Calculated properties

[r2SCAN+rVV10] Cd2Br3 (space group No. 164): density = 5.23 g/cm³, energy above competing phases = 29 meV/atom, cohesive energy = 2.32 eV/atom
[r²SCAN] HfTiN2 (space group No. 194): density = 10.03 g/cm³, energy above competing phases = 54 meV/atom, cohesive energy = 7.03 eV/atom, states at Fermi level = 0.26 per eV per atom
[r²SCAN] AgInS2 (space group Pna21): density = 4.83 g/cm³, energy above competing phases = -31 meV/atom, cohesive energy = 3.37 eV/atom; vs experiment: AgInS2 (chalcopyrite, I-42d): density 5 g/cm³ (X-ray)
[r2SCAN+U] FeAsO4 (ferric arsenate) (space group No. 82): density = 3.03 g/cm³, energy above competing phases = 44 meV/atom; vs experiment: FeAsO4 (monoclinic, P21/c): density 4.32 g/cm³ (single crystal, specific gravity)
[r²SCAN] Sr2BiTaO6 (space group No. 146): density = 7.28 g/cm³
[GGA-PBE] KNi2P2 (space group No. 139): density = 3.82 g/cm³, cohesive energy = 3.98 eV/atom, states at Fermi level = 0.51 per eV per atom
[r2SCAN+rVV10] (NH4)2Zn2P6O18·8H2O (space group No. 2): density = 2.34 g/cm³, energy above competing phases = 23 meV/atom, cohesive energy = 4.25 eV/atom
[r2SCAN+rVV10] Th3Ni3Sb4 (space group No. 220): density = 10.28 g/cm³, energy above competing phases = -190 meV/atom, cohesive energy = 5.53 eV/atom